First-principles data

## NaPtO$_{3}$ in #148
DFT (r2SCAN) results
cohesive energy with SOC: 3.93 eV atom⁻¹

## IrV$_{2}$S$_{6}$ in #2
r²SCAN+rVV10 results
cohesive energy with SOC: 4.72 eV atom⁻¹

## Ca$_{3}$WO$_{5}$Cl$_{2}$ in #62
DFT (r2SCAN) results
cohesive energy with SOC: 5.73 eV atom⁻¹

## Ca$_{2}$Al$_{2}$Hf$_{2}$O$_{9}$ in #60
DFT (r2SCAN) results
cohesive energy with SOC: 6.81 eV atom⁻¹

## Rb$_{2}$TaSCl$_{5}$ in #107
r²SCAN+rVV10 results
cohesive energy with SOC: 4.03 eV atom⁻¹

## Li$_{6}$Ir$_{2}$O$_{7}$ in #2
DFT (r2SCAN) results
cohesive energy with SOC: 4.42 eV atom⁻¹

## Na$_{4}$IrO$_{5}$ in #79
DFT (r2SCAN) results
cohesive energy with SOC: 3.89 eV atom⁻¹

## Hf$_{2}$N$_{2}$S in #164
DFT (r2SCAN) results
cohesive energy with SOC: 6.89 eV atom⁻¹